rocksalt BaSe in Fm-3m, cubic
functional: r2SCAN meta-GGA
bulk modulus K: 39 GPa
measured: bulk modulus = 43 GPa (high-pressure x-ray diffraction)

KLaSe2 in P63/mmc, hexagonal
functional: DFT (PBEsol)
bulk modulus K: 34 GPa

Nb4Mo3Ru in Pmmm, orthorhombic
functional: MACE-MPA-0 (machine-learned potential)
bulk modulus K: 256 GPa

Pt3CuAl2 in P3m1
functional: r2SCAN meta-GGA
bulk modulus K: 177 GPa

Cu2HfTe3 in P21/m, monoclinic
functional: PET-OMat-S (machine-learned potential)
bulk modulus K: 33 GPa

Y2Zn4Al3Ga in C222, orthorhombic
functional: MACE-MPA-0 (machine-learned potential)
bulk modulus K: 86 GPa

Co4Ni5 in I4/mmm, tetragonal
functional: MACE-MPA-0 (machine-learned potential)
bulk modulus K: 219 GPa

Rb2Li2PbO4 in C2/m
functional: DFT (PBEsol)
bulk modulus K: 62 GPa